Calculated properties

Calculations on Mg substituting for Al at the Σ3 (112)[1-10] symmetric tilt grain boundary in CsCl-type NiAl (1.24 solutes per nm² of boundary) with r2SCAN meta-GGA yield a shortest Mg-Ni contact of 2.51 angstrom, a shortest Mg-Al contact of 2.62 angstrom and an additional expansion perpendicular to the boundary plane vs. the clean boundary of 0.02 angstrom.